Relaxed structures from a DFT study of these cases:
- a Si dangling bond (backed by two Si and one O) with added H near the interface of HfSiO4 on Si(001)
- a Si dangling bond (backed by two Si and one O) near the interface of HfSiO4 on Si(001)

They can include metastable forms and reference structures, such as a clean host or a free molecule. Learned potentials proposed many of the starting structures, and made any amorphous part.

A periodic cell (H4Hf19O88Si123), relaxed in r2SCAN:
234
Lattice="10.8885 0 0 0 10.8885 0 -1.2979 0.0441 32.6726" pbc="T T T"
O 3.585 6.824 0.048
O 9.243 1.44 0.124
O 1.197 3.949 0.051
Si 0.246 5.239 0.443
Si 4.822 5.785 0.422
Si 5.631 10.261 0.451
Si 8.101 2.511 0.616
Si 7.431 8.663 0.62
Si 10.351 0.361 0.671
Si 2.272 2.896 0.733
Si 2.55 7.936 0.716
Si 9.319 4.198 1.715
Si 6.479 1.257 1.758
Si 6.442 6.888 1.784
Si 3.838 9.544 1.845
Si 3.837 4.163 1.888
Si 9.19 9.585 1.869
Si 1.034 1.428 2.033
Si 1.099 6.74 2.049
Si 5.183 2.702 3.139
Si 7.878 5.503 3.076
Si 2.458 0.011 3.219
Si 10.552 8.187 3.211
Si 7.853 0.041 3.269
Si 10.569 2.862 3.276
Si 5.116 8.165 3.273
Si 2.498 5.441 3.373
Si 6.55 4.105 4.487
Si 3.795 1.403 4.564
Si 9.213 1.444 4.592
Si 9.179 6.835 4.553
Si 1.069 9.542 4.559
Si 6.491 9.551 4.61
Si 1.067 4.119 4.674
Si 3.809 6.843 4.687
Si 5.132 0.042 5.949
Si 10.599 0.05 5.907
Si 7.862 2.787 5.944
Si 5.202 5.445 5.932
Si 10.561 5.508 5.95
Si 2.43 2.726 5.971
Si 2.408 8.214 5.975
Si 7.85 8.185 5.955
Si 1.057 1.375 7.326
Si 6.499 1.414 7.293
Si 3.804 4.113 7.291
Si 9.221 4.135 7.323
Si 6.511 6.818 7.336
Si 1.033 6.859 7.312
Si 3.77 9.58 7.33
Si 9.233 9.573 7.271
Si 7.863 0.037 8.63
Si 2.42 5.486 8.627
Si 2.41 0.035 8.707
Si -0.306 2.758 8.671
Si 5.151 2.767 8.663
Si 7.87 5.477 8.711
Si -0.313 8.226 8.662
Si 5.129 8.197 8.676
Si 3.795 1.421 10.024
Si 9.193 1.393 10.016
Si 1.079 4.133 10.007
Si 3.744 6.838 10.029
Si 9.227 6.873 10.037
Si 6.514 9.571 10.016
Si 6.489 4.113 10.061
Si 1.039 9.553 10.056
Si -0.343 0.036 11.377
Si 5.156 0.056 11.369
Si 7.831 2.721 11.415
Si 2.461 2.803 11.376
Si -0.282 5.504 11.357
Si 5.111 5.493 11.394
Si 2.393 8.184 11.423
Si 7.854 8.214 11.406
Si 1.067 1.42 12.639
Si 9.225 4.139 12.666
Si 3.803 9.579 12.707
Si 6.46 1.374 12.83
Si 3.797 4.146 12.814
Si 1.033 6.82 12.81
Si 6.46 6.856 12.75
Si 9.193 9.584 12.785
Si 2.413 0.069 13.987
Si -0.255 2.799 13.964
Si 7.819 5.43 14.03
Si -0.375 8.183 14.138
Si 5.139 8.267 14.133
Si 5.129 2.771 14.218
Si 2.432 5.494 14.193
Si 7.809 10.884 14.204
Si 9.255 1.484 15.299
Si 1.092 9.582 15.345
Si 9.041 6.842 15.431
Si 3.658 1.405 15.482
Si 1.035 4.09 15.463
Si 3.809 6.898 15.528
Si 6.561 4.113 15.562
Si 6.491 9.508 15.687
Si -0.17 0.212 16.56
Si -0.527 5.372 16.623
Si 5.566 5.902 16.705
Si 8.308 3.022 16.801
Si 2.663 8.559 16.766
Si 4.858 10.798 16.809
Si 2.015 2.451 16.872
Si 7.276 7.553 16.904
O 0.876 1.294 17.268
O 9.338 4.235 17.261
O 3.776 9.665 17.445
H 9.971 10.378 17.62
O 0.212 6.31 17.698
O 5.323 0.775 18.131
O 8.141 2.135 18.146
H 5.185 5.522 18.087
O 1.976 8.28 18.224
O 2.409 2.878 18.387
O 7.561 7.514 18.529
Hf 0.572 7.247 19.413
Si 4.808 0.962 19.647
O 3.2 0.571 19.748
O 9.806 8.647 19.741
O -0.053 0.566 19.801
Hf 9.079 1.918 19.869
Hf 3.005 9.319 19.863
Hf 1.57 2.048 20.025
O 8.472 0.037 20.101
O -0.089 3.314 20.138
O 9.806 5.956 20.077
O 4.103 7.704 20.057
O 5.121 2.429 20.23
O 1.95 6.077 20.168
O 4.391 5.029 20.268
Hf 8.213 7.307 20.375
Si 9.896 10.164 20.383
O 8.372 3.711 20.5
O 1.335 8.811 20.527
O 5.484 10.62 20.493
Si 3.469 6.32 20.672
Si 9.763 4.464 20.777
Si 4.276 3.601 21.011
O 2.744 3.152 21.139
O 7.492 8.964 21.391
O 7.063 6.201 21.668
Si 6.468 10.223 21.725
O 1.455 0.939 21.944
O -0.717 9.984 21.982
O 9.478 1.758 22.084
O 3.252 9.735 22.079
O 3.517 6.538 22.266
O 7.063 0.681 22.381
O -0.87 4.778 22.351
O 9.279 7.39 22.414
O 4.937 3.842 22.515
Si 2.728 0.253 22.743
O 3.904 1.306 22.945
O 5.698 9.316 22.864
Si 8.144 1.722 23.051
Hf -0.127 0.352 23.266
O 7.451 3.143 23.331
Hf 6.559 5 23.305
Si 9.656 6.064 23.28
Hf 7.346 7.93 23.297
Hf 4.016 8.119 23.32
O 5.68 6.908 23.858
O 2.026 7.951 24.028
O 8.222 5.927 24.09
O 1.909 10.842 24.125
Hf 4.566 2.674 24.214
O 8.927 0.952 24.281
O -0.014 6.186 24.306
O 7.833 9.125 24.71
O 5.791 1.338 24.94
Si 1.329 6.79 24.938
O -0.208 9.979 24.932
O 5.638 4.359 25.156
O 2.44 5.631 25.202
O 3.93 9.102 25.189
O 3.002 3.079 25.35
Hf 1.757 9.415 25.749
Hf 8.908 10.322 25.785
Si 2.529 4.367 26.215
O 1.019 7.651 26.271
Si 5.954 1.096 26.512
Si 4.539 9.252 26.687
O 7.47 0.667 26.901
O -1.033 1.174 26.931
O 1.072 4.275 26.943
O 5.055 10.744 26.955
O 5.682 8.176 27.078
Hf 5.722 4.408 27.207
O 1.204 10.608 27.231
O 5.63 2.477 27.254
O 3.601 4.605 27.439
O 9.011 9.174 27.395
O 3.194 9.119 27.562
O 7.639 4.702 27.728
Si 0.222 0.777 27.817
O 1.158 2.01 28.381
O 5.199 6.146 28.642
Si 5.82 7.651 28.633
Hf 8.416 1.093 28.667
Hf 0.612 4.087 28.791
O 9.582 3.197 28.883
Si 8.495 8.886 28.891
O 3.572 0.835 29.048
Si 8.661 4.592 28.98
O 7.41 7.67 28.992
O -0.908 5.603 29.055
O -0.582 0.315 29.181
O 7.852 10.26 29.449
O 5.266 3.803 29.515
Si 2.343 1.687 29.559
O 1.635 5.71 29.64
O 4.935 8.568 29.605
Hf 3.693 5.046 29.693
Hf 3.365 9.773 29.678
O 7.178 2.067 29.767
O -1.064 8.512 29.809
O 2.433 3.3 29.884
O 1.631 8.764 29.937
O 7.734 4.543 30.321
Si 6.556 3.394 30.413
Hf 0.197 7.021 30.397
O 1.603 0.656 30.584
Hf 0.205 10.103 30.735
O 3.985 5.392 31.58
O 3.862 10.274 31.57
O -0.947 6.112 31.711
O 6.108 3.189 31.943
H 6.553 8.307 31.921
O -1.035 10.811 32.029
O 0.395 8.438 32.058
H 1.672 2.234 32.311
